the transition state of the gas-phase oxidative addition Ir(EtCp) + CH4 → IrH(EtCp)(CH3) (step 2 of 2 on the triplet surface) was studied in ωB97X-D3(BJ), where its length of the C–H bond that is cleaved in the reaction equals 1.46 Å, its Mayer bond order (MBO) of the C–H bond cleaved during the reaction equals 0.39, its Ir-C internuclear distance for the bond formed in going from reactants to products equals 2.16 Å, its MBO of the Ir–C bond that forms in the reaction equals 0.66, its Ir-H internuclear distance for the bond formed in going from reactants to products equals 1.62 Å and its MBO of the Ir–H bond that forms in the reaction equals 0.62. O vacancy in the vicinity of the a-InGaZnO4/a-HfO2 interface (interface 1, depth 0.7 Å into a-InGaZnO4, CN(Hf) = 1, CN(In) = 1, CN(Zn) = 1, Fermi energy at the a-InGaZnO4 VBM, molecular O2 as reference) was studied in hybrid DFT (HSE06) (remark: one site in one model; not checked against measurements), where its E_form(q = 0) equals 3.94 eV. The ligand transfer O* + CCl4 → O-CCl3* + Cl*, which hands Cl to a top Mg atom (originally bonded to 5 O) on clean MgO(100) surface (1.41 nm² surface cell) was studied in rev-vdW-DF2//r2SCAN+rVV10 (remark: not checked against measurements; the ligand ends on another atom), where its energy change from the separated reactants to the product equals -1.21 eV. The H_i–La_Hf complex in monoclinic HfZrO4 (HZO) in Pc (atomically ordered alloy, global-minimum geometry for each charge state q) was studied in hybrid DFT (HSE06) (remark: not checked against measurements), where its min eig(P_ij), elastic dipole tensor, q = -2, E_F − E_VBM = 0 (positive for expansion) equals 14.0 eV, its intermediate principal value of the elastic dipole tensor (positive = expansive) for charge state -2, Fermi level at the VBM equals 19.1 eV and its highest elastic dipole principal value for the defect with charge -2, Fermi level at the top of the valence band (expansion positive) equals 32.7 eV. Within r2SCAN-D4//ωB97X-D3(BJ), the gas-phase dissociative ionization e⁻ + BCl(NMe2)2 → BCl(NMe2) + NMe2⁺ + 2 e⁻ (remark: not checked against measurements; a ground state's spin is unsure; the ion is taken intact, though it has a lower isomer) is found to have a thermodynamic energy threshold E_thr at 0 K of 12.96 eV. Within ωB97M-V/C-PCM//B3LYP-D4, the aqueous cleavage of the Ge-Ge bond of GeH2F-GeH3 (a cluster model of germanium) by water (3 further explicit waters, in pure water, associative path) (remark: this method missed its lab check; ωB97M-V's barriers for Ge and SiGe are far above those from measured etch rates) is found to have a Gibbs free energy barrier at 25 °C (largest rise from the reactants or any preceding minimum) of 163.5 kJ/mol and a log10 k (Eyring, per bond, k in s⁻¹, 25 °C, pure water) of -15.9. Within r2SCAN+rVV10, the clean TaC(100) surface with an adsorbed Ru_5 cluster (lowest-energy structure lying parallel to the surface) is found to have a shortest Ru-Ru bond length in the cluster of 2.47 Å, a shortest interatomic distance to C in the surface of 1.94 Å, a Bader charge transfer from the cluster to the support (positive when the cluster loses electrons) of -0.94 e, a net spin magnetisation of the cluster by Hirshfeld partitioning of 0.1 μ_B and an adhesion energy of the cluster to the support, without cluster relaxation energy (positive = attractive) of 16.12 eV. Within HSE06 ΔSCF, an O atom (bonded to 1 H at 0.98 Å and 2 Zn at 1.93 to 1.97 Å; bonded to the added H; 1.2 Å into the amorphous InGaZn4O7 from the interface) at Si on Zn's site with added H (charge +1; 2.6 Å into the amorphous InGaZn4O7 from the interface) in a stack of amorphous Al2O3 on amorphous InGaZn4O7 (remark: atoms' shifts narrowly missed their lab check; one small model of the interface; includes a wider rearrangement of the stack) is found to have an O 1s BE shift (reference: mean peak position inside the amorphous InGaZn4O7, defect absent) of 1.28 eV. monoclinic (P21/c) ZrO2 with Ce on 6.25% of the cation sites (clamped to the polar phase's (001) plane at +3% biaxial strain, in its own lowest orientation, one quasi-random Zr30Ce2O64 cell) was studied in DFT (r2SCAN) (remark: not checked against measurements), where its shortest edge length of the pseudo-cubic unit cell equals 5.152 Å, its intermediate edge length of the pseudocubic cell equals 5.251 Å and its longest pseudocubic lattice constant equals 5.464 Å. Within rev-vdW-DF2, the band of the Si-N stretch of NH2 bonded to Si (mixed with the motion of the slab's own bonds; one mode per cell) at the reacting site after the step N-H* + Hf(NEtMe)4 → N-Hf(NEtMe)3* + HNEtMe on α-cristobalite SiO2(101) with 4.9 NH2 per nm² (1.6 nm² cell) (remark: one of several forms of this termination; the product may have lower forms) is found to have a mean bond length ⟨r⟩ of the stretching bonds of 1.695 Å. Within r2SCAN+rVV10, the reaction PH3(g) → PH2* + H* (dissociative adsorption) at the two atoms of one dimer (bare Si and bare Si) on clean Si(001)-(2×1) with one subsurface P atom just below the reaction site (2.36 nm² surface cell) (remark: not checked against measurements; the adsorbed state is at another site) is found to have a binding energy before reaction (negative if bound) of -1.29 eV. Off-center O on the Rh site in orthorhombic RhSi (rhodium silicide) in Pnma was studied in DFT (r2SCAN) (remark: not checked against measurements), where its formation energy relative to the most stable O site in the extreme Rh-rich limit, where a native defect has zero formation energy equals 2.04 eV, its formation energy relative to the most stable O site in the extreme Si-rich limit, where a native defect has zero formation energy equals 0.00 eV and its E_f − E_f,min for O sites at mid-range chemical potentials equals 0.00 eV. The reaction WF6 → WF5* + F* on amorphous HfO2 film surface with an areal OH density of 6.7/nm² (1.19 nm² supercell) was studied in r2SCAN+rVV10 (remark: not checked against measurements; one patch of a glass that a learned potential made; other bonds change too), where its reaction energy before product desorption, relative to the separated reactants, with the surface annealed equals -2.06 eV. the HCOOH adsorbate on Ru(10-15) was studied in RPBE//rev-vdW-DF2 (remark: the same calculation in rev-vdW-DF2 missed its lab check on binding energies; some starts fell apart, so it may be short-lived), where its G_ads (harmonic), 10 Pa, 200 °C equals 0.75 eV, its G_ads (harmonic), 10 Pa, 300 °C equals 1.01 eV and its G_ads (harmonic), 10 Pa, 400 °C equals 1.26 eV. An F atom (bonded to Si of the surface; F-surface Si 1.65 Å) of reacted NF3 (split into N (on Si) and 3 × F (on Si)) on Si(100)-(2×1), with one Cl on each dimer atom (coverage 0.85 per nm²) was studied in r2SCAN on r2SCAN+rVV10 geometries (remark: other products may be lower), where its ground-state q_Bader(F) equals -0.88 e, its F Bader charge (core-hole state, incl. hole charge) equals -0.10 e and its gain in QTAIM electron population of the adsorbate due to the core hole (exaggerates the charge transfer) equals 0.20. Within DFT-PBEsol, a freestanding 1 nm thick membrane with (110) surface orientation, made of cubic CoAl (cobalt aluminide) in Pm-3m (5 monolayers, 300 K, transport along [001]) (remark: not checked against measurements) is found to have a ballistic conductance per unit width at E − E_F = -0.2 eV of 11.5 G₀/nm, a ballistic conductance per unit width at E − E_F = -0.1 eV of 11.9 G₀/nm, a ballistic conductance per unit width at E − E_F = +0.1 eV of 9.45 G₀/nm and a ballistic conductance per unit width at E − E_F = +0.2 eV of 9.24 G₀/nm. Within a mean-field microkinetic model on RPBE//rev-vdW-DF2 (worse than guessing on published processes), thermal ALD of TiSi on Si-terminated TiSi(210) (axes b < c < a) from TiBr4, then Si2Cl6, then H2 (doses: 10 Pa for 2 s then 100 Pa for 10 s then 100 Pa for 10 s, with 5 s purges) (remark: this model missed its lab check; no growth of TiSi; that may be false, as this functional puts deposition too far uphill) is found to have a net Si atom uptake per ALD cycle at 100 °C of 0.00 atoms/nm², a net Ti atom uptake per ALD cycle at 100 °C of 0.00 atoms/nm², a net Si atom uptake per ALD cycle at 200 °C of 0.00 atoms/nm² and a net Ti atom uptake per ALD cycle at 200 °C of 0.00 atoms/nm². the gas-phase reaction GaH2(NiPr2) → GaH3 + iPrN=CMe2 was studied in PBE0-D3(BJ), where its modulus of the imaginary harmonic frequency of the transition structure equals 714 cm-1, its internuclear distance of the partially broken C-H bond in the activated complex equals 1.649 Å, its internuclear distance of the partially broken Ga-N bond in the activated complex equals 2.033 Å and its r‡(Ga···H), forming equals 1.686 Å. Within HSE06 (partly with r2SCAN force constants) + T-matrix and Boltzmann transport, P on B's site in BN in F-43m (charge +2, no free-carrier scattering, 1e20 defects/cm³) (remark: the same calculation in r2SCAN missed its lab check on dopants that give free carriers) is found to have a mean rate of pure mass-difference scattering of phonons by defects at 3 THz of 0.059 ns⁻¹, a mean rate of pure mass-difference scattering of phonons by defects at 4 THz of 0.20 ns⁻¹, a mean rate of pure mass-difference scattering of phonons by defects at 6 THz of 1.3 ns⁻¹, a mean rate of pure mass-difference scattering of phonons by defects at 8 THz of 6.3 ns⁻¹, a mean rate of pure mass-difference scattering of phonons by defects at 12 THz of 100 ns⁻¹ and a mean rate of pure mass-difference scattering of phonons by defects at 16 THz of 85 ns⁻¹. Within r2SCAN+rVV10//rev-vdW-DF2, MoOI adsorbed on Mo(110) with an O precoverage of 6.2 nm⁻² (surface cell area 1.12 nm²) (remark: the same calculation in rev-vdW-DF2 missed its lab check on clean surfaces; the layer rearranges into a higher form than its reference, and a lower one may exist) is found to have an adsorption energy, with more negative values meaning stronger binding of -5.58 eV and a change in adsorption energy relative to the clean surface (positive = weaker binding) of 1.05 eV. An inhibitor layer of butylphosphonic acid (bound by BuPO3H2 → BuPO3H2*) on TiN(111), with a full layer of O in the places of the next N, and H on one O in three (1.62 nm² cell) was studied in r2SCAN+rVV10 (remark: this method missed its lab check on layers' densities and losses), where its saturation coverage, until sites run out or further molecules gain over 0.5 eV less than the first equals 4.9 molecules per nm². An O atom (bonded to 4 In; 3.01 Å from the defect) at interstitial H (charge -1; as a hydroxyl; nearest metals In at 2.9 Å, In at 2.9 Å, In at 2.9 Å, In at 3.0 Å and In at 3.0 Å) in amorphous In2O3 was studied in HSE06 on r2SCAN geometries (remark: such values missed their lab check; a learned potential made the glass; it may ionize in a larger cell; metals trap two of the electrons, and in HSE06 such forms are almost never as stable as charge +1; includes a lasting rearrangement of the glass), where its ¹⁷O quadrupole coupling constant (C_Q) equals 3.03 MHz. the aqueous cleavage of the Si-O bond of Si-OH at a corner of the cage Si4O6, whose other corners bear H (a cluster model of SiO2) by F⁻ (explicit solvation by 3 further H2O, 1 mol dm⁻³ etchant, by an associative mechanism) was studied in r2SCAN-D4/SMD//B3LYP-D4 (remark: this method missed its lab check), where its ΔG(INT3, adduct) vs. separated reactants at 25 °C equals 7.1 kJ/mol and its TS4 Gibbs energy ΔG referenced to the separate reactants at 25 °C (Si–O bond rupture) equals 15.6 kJ/mol. the decomposition of surface-bound C2H4 to 2 surface-bound CH2 fragments on cobalt/silicon-terminated CoSi(100) was studied in rev-vdW-DF2, where its C–C separation in the transition state of the bond undergoing scission equals 2.05 Å, its magnitude of the imaginary frequency at the transition state in the rigid-slab approximation equals 463 cm-1, its Bader charge on the adsorbate in the transition state (net) equals -1.18 e and its ZPE correction to the forward barrier equals -0.08 eV.